Within r2SCAN+rVV10, In₃Se₃Te in R-3 is found to have a net magnetic moment of 0.00 μB per atom.

YInTe3 in R3m was studied in r²SCAN, where its net magnetic moment equals 0.00 μB per atom.